W (#223), La diffusion via vacancies, occupying the W lattice site, associated with a missing W atom; r2SCAN; Bader atomic charge of lanthanum in the transition-state configuration: 0.71 e; μ(La) at the transition state: 0 Bohr magnetons; saddle-point relaxation volume: 4.7 Å3; shortest La-W interatomic distance at the saddle point: 2.56 Å